First-principles data

Q: What does rev-vdW-DF2 give for Hf(NH2)I3(a) → Hf(NH2)I2(a) + I(a) on HfN(100)-Hf/N?
A: The breaking Hf-I bond distance at the TS is 4.14 Å, the magnitude of the imaginary vibrational wavenumber at the saddle point, slab kept rigid is 24 cm-1, the net charge on the adsorbate at the saddle point (Bader partitioning) is -0.98 e and the ZPVE correction to the forward barrier height is -0.01 eV.